Computed values

| formula | symmetry | method | result |
|---|---|---|---|
| Sc2Ti2Ge2N | I4/mmm | r²SCAN | Sc 3d electron count per atom (filled states) 1.8; normalized first moment of the occupied Sc 3d projected density of states about E_F -2.12 eV; Ti 3d electron count per atom (filled states) 2.8; normalized first moment of the occupied Ti 3d projected density of states about E_F -2.47 eV; Ge 4s electron count per atom (filled states) 1.4; normalized first moment of the occupied Ge 4s projected density of states about E_F -9.03 eV |
| La₆RuIr₂Cl₃ | #12 | r²SCAN+rVV10 | La 5d electron count per atom (filled states) 2.0; normalized first moment of the occupied La 5d projected density of states about E_F -2.27 eV; La 4f electron count per atom (filled states) 0.2; normalized first moment of the occupied La 4f projected density of states about E_F -2.19 eV; Ru 4d electron count per atom (filled states) 7.4; normalized first moment of the occupied Ru 4d projected density of states about E_F -1.80 eV |
| C₅H₉ClI₅N₅O | #2 | r²SCAN+rVV10 | C 2p electron count per atom (filled states) 2.1; centre of gravity of the occupied C 2p states with respect to the top of the valence band -6.94 eV; H 1s electron count per atom (filled states) 0.4; centre of gravity of the occupied H 1s states with respect to the top of the valence band -8.21 eV; O 2p electron count per atom (filled states) 5.0; centre of gravity of the occupied O 2p states with respect to the top of the valence band -5.25 eV |
| V₃W₂Mo₃ | #71 | r²SCAN | V 3d electron count per atom (filled states) 3.9; normalized first moment of the occupied V 3d projected density of states about E_F -1.67 eV; W 5d electron count per atom (filled states) 5.0; normalized first moment of the occupied W 5d projected density of states about E_F -2.72 eV; Mo 4d electron count per atom (filled states) 5.3; normalized first moment of the occupied Mo 4d projected density of states about E_F -2.23 eV |
| Bi₂MnF₁₂ | #1 | r²SCAN+U | Bi 6s electron count per atom (filled states) 1.4; centre of gravity of the occupied Bi 6s states with respect to the top of the valence band -7.46 eV; Bi 6p electron count per atom (filled states) 0.9; centre of gravity of the occupied Bi 6p states with respect to the top of the valence band -3.73 eV; Mn 3d electron count per atom (filled states) 4.6; centre of gravity of the occupied Mn 3d states with respect to the top of the valence band -3.69 eV |
| CsTl2WBr8 | P2/m | r²SCAN+U+rVV10 | Br 4p electron count per atom (filled states) 5.3; normalized first moment of the occupied Br 4p projected density of states about E_F -2.30 eV |
| LaZn₁₁ | #141 | r²SCAN | La 5d electron count per atom (filled states) 3.3; normalized first moment of the occupied La 5d projected density of states about E_F -2.51 eV; La 4f electron count per atom (filled states) 0.2; normalized first moment of the occupied La 4f projected density of states about E_F -1.73 eV; Zn 3d electron count per atom (filled states) 10; normalized first moment of the occupied Zn 3d projected density of states about E_F -7.97 eV |
| CaNi₂RhGa₄ | #166 | r²SCAN | Ni 3d electron count per atom (filled states) 8.9; normalized first moment of the occupied Ni 3d projected density of states about E_F -1.97 eV; Rh 4d electron count per atom (filled states) 8.4; normalized first moment of the occupied Rh 4d projected density of states about E_F -3.07 eV; Ga 4s electron count per atom (filled states) 1.2; normalized first moment of the occupied Ga 4s projected density of states about E_F -6.71 eV |
| Y₂PdPt | #26 | r²SCAN | Y 4d electron count per atom (filled states) 1.9; normalized first moment of the occupied Y 4d projected density of states about E_F -2.50 eV; Pd 4d electron count per atom (filled states) 9.3; normalized first moment of the occupied Pd 4d projected density of states about E_F -3.40 eV; Pt 5d electron count per atom (filled states) 9.0; normalized first moment of the occupied Pt 5d projected density of states about E_F -3.48 eV |
| Pt₃Cu₄ | #146 | r²SCAN | Pt 5d electron count per atom (filled states) 9.1; normalized first moment of the occupied Pt 5d projected density of states about E_F -3.26 eV; Cu 3d electron count per atom (filled states) 9.8; normalized first moment of the occupied Cu 3d projected density of states about E_F -2.53 eV |
| Rb2KMg2F7 | I4/mmm | r²SCAN | Rb 4p electron count per atom (filled states) 6.0; centre of gravity of the occupied Rb 4p states with respect to the top of the valence band -6.91 eV; K 3p electron count per atom (filled states) 6.0; centre of gravity of the occupied K 3p states with respect to the top of the valence band -9.24 eV; F 2p electron count per atom (filled states) 5.8; centre of gravity of the occupied F 2p states with respect to the top of the valence band -1.00 eV |
| Cs₃AgHg₂F₉ | #164 | r²SCAN | F 2p electron count per atom (filled states) 5.7; normalized first moment of the occupied F 2p projected density of states about E_F -3.33 eV |
| Fe-1212 (Sr₂YCu₂FeO₇) | #46 | r²SCAN+U | O 2p electron count per atom (filled states) 5.2; centre of gravity of the occupied O 2p states with respect to the top of the valence band -2.57 eV |
| KTl₃(CO₃)₄ | #155 | r²SCAN | C 2p electron count per atom (filled states) 1.4; normalized first moment of the occupied C 2p projected density of states about E_F -7.31 eV; O 2p electron count per atom (filled states) 4.7; normalized first moment of the occupied O 2p projected density of states about E_F -4.70 eV |
| La₂PtCu₂ | #12 | r²SCAN | Cu 3d electron count per atom (filled states) 9.7; normalized first moment of the occupied Cu 3d projected density of states about E_F -3.06 eV |
| PbFePuO₅ | #15 | r²SCAN+U | Pu 6d electron count per atom (filled states) 1.6; centre of gravity of the occupied Pu 6d states with respect to the top of the valence band -3.72 eV; Pu 5f electron count per atom (filled states) 4.6; centre of gravity of the occupied Pu 5f states with respect to the top of the valence band -1.85 eV; O 2p electron count per atom (filled states) 4.8; centre of gravity of the occupied O 2p states with respect to the top of the valence band -2.53 eV |
| Ni₉PtGe₂ | #123 | r²SCAN | Ni 3d electron count per atom (filled states) 8.8; normalized first moment of the occupied Ni 3d projected density of states about E_F -2.08 eV; Pt 5d electron count per atom (filled states) 9.0; normalized first moment of the occupied Pt 5d projected density of states about E_F -4.02 eV; Ge 4s electron count per atom (filled states) 1.5; normalized first moment of the occupied Ge 4s projected density of states about E_F -9.95 eV |
| V₆MoAl | #38 | r²SCAN | V 3d electron count per atom (filled states) 4.0; normalized first moment of the occupied V 3d projected density of states about E_F -1.40 eV; Mo 4d electron count per atom (filled states) 5.5; normalized first moment of the occupied Mo 4d projected density of states about E_F -2.24 eV; Al 3p electron count per atom (filled states) 2.6; normalized first moment of the occupied Al 3p projected density of states about E_F -2.75 eV |
| Y2RhSnSi | C2/m | r²SCAN | Y 4d electron count per atom (filled states) 2.1; normalized first moment of the occupied Y 4d projected density of states about E_F -2.27 eV; Rh 4d electron count per atom (filled states) 8.4; normalized first moment of the occupied Rh 4d projected density of states about E_F -2.89 eV; Sn 5s electron count per atom (filled states) 1.3; normalized first moment of the occupied Sn 5s projected density of states about E_F -7.77 eV |
| Tl₆PaCl₁₂ | #148 | r²SCAN+rVV10 | Tl 6s electron count per atom (filled states) 1.9; normalized first moment of the occupied Tl 6s projected density of states about E_F -3.14 eV; Tl 6p electron count per atom (filled states) 0.8; Pa 6d electron count per atom (filled states) 2.5; Pa 5f electron count per atom (filled states) 1.6; normalized first moment of the occupied Pa 5f projected density of states about E_F -2.69 eV |
| SrAg₂F₈ | #82 | r²SCAN | Ag 4d electron count per atom (filled states) 8.9; centre of gravity of the occupied Ag 4d states with respect to the top of the valence band -2.78 eV; F 2p electron count per atom (filled states) 5.6; centre of gravity of the occupied F 2p states with respect to the top of the valence band -1.84 eV |
| NbVTe₄ | #10 | r²SCAN+rVV10 | Te 5p electron count per atom (filled states) 4.2; normalized first moment of the occupied Te 5p projected density of states about E_F -2.83 eV |
| Sr2TiO(PO4)2 | Cc | r²SCAN | Ti 3d electron count per atom (filled states) 1.9; centre of gravity of the occupied Ti 3d states with respect to the top of the valence band -3.12 eV; P 3p electron count per atom (filled states) 1.0; centre of gravity of the occupied P 3p states with respect to the top of the valence band -4.84 eV; O 2p electron count per atom (filled states) 5.0; centre of gravity of the occupied O 2p states with respect to the top of the valence band -2.49 eV |
| Ni3Ti(PO4)4 | Pm | r²SCAN+U | O 2p electron count per atom (filled states) 5.0; normalized first moment of the occupied O 2p projected density of states about E_F -3.39 eV |
| LaGe₅ | #71 | r²SCAN | Ge 4p electron count per atom (filled states) 2.5; normalized first moment of the occupied Ge 4p projected density of states about E_F -3.32 eV |
| Ni2Ge | Pnma | r²SCAN | Ni 3d electron count per atom (filled states) 8.9; normalized first moment of the occupied Ni 3d projected density of states about E_F -2.24 eV; Ge 4s electron count per atom (filled states) 1.5; normalized first moment of the occupied Ge 4s projected density of states about E_F -10.16 eV; Ge 4p electron count per atom (filled states) 3.1; normalized first moment of the occupied Ge 4p projected density of states about E_F -4.88 eV |
| Zr₆CoAl₂ | #189 | r²SCAN | Zr 4d electron count per atom (filled states) 3.1; normalized first moment of the occupied Zr 4d projected density of states about E_F -1.51 eV; Co 3d electron count per atom (filled states) 7.9; normalized first moment of the occupied Co 3d projected density of states about E_F -2.04 eV; Al 3p electron count per atom (filled states) 2.4; normalized first moment of the occupied Al 3p projected density of states about E_F -1.96 eV |
| C₁₄H₄₀N₆O₁₆ | #2 | r²SCAN+rVV10 | N 2p electron count per atom (filled states) 3.9; centre of gravity of the occupied N 2p states with respect to the top of the valence band -7.11 eV |
| CeGaO₃ | #62 | r²SCAN+U | Ga 4p electron count per atom (filled states) 0.7; centre of gravity of the occupied Ga 4p states with respect to the top of the valence band -6.04 eV; O 2p electron count per atom (filled states) 4.9; centre of gravity of the occupied O 2p states with respect to the top of the valence band -4.39 eV |
| Sc₈Ga₂Si | #12 | r²SCAN | Si 3p electron count per atom (filled states) 3.4; normalized first moment of the occupied Si 3p projected density of states about E_F -2.68 eV |
| TlBa₂AcF₈ | #119 | r²SCAN | Ac 6d electron count per atom (filled states) 0.9; centre of gravity of the occupied Ac 6d states with respect to the top of the valence band -3.16 eV; Ac 5f electron count per atom (filled states) 0.4; centre of gravity of the occupied Ac 5f states with respect to the top of the valence band -2.64 eV; F 2p electron count per atom (filled states) 5.7; centre of gravity of the occupied F 2p states with respect to the top of the valence band -2.48 eV |
| TlBa₂LaO₅ | #36 | r²SCAN | La 5d electron count per atom (filled states) 1.3; centre of gravity of the occupied La 5d states with respect to the top of the valence band -1.61 eV; La 4f electron count per atom (filled states) 0.3; centre of gravity of the occupied La 4f states with respect to the top of the valence band -0.73 eV; O 2p electron count per atom (filled states) 5.0; centre of gravity of the occupied O 2p states with respect to the top of the valence band -1.21 eV |